Calculations on an ordered Zr₀.₅Ti₀.₅Si₂(010) slab in Amm2 (t_film = 7.2 Å) with DFT (PBE) yield a density of states within about 0.2 eV of the Fermi level of 0.703 states/eV per atom.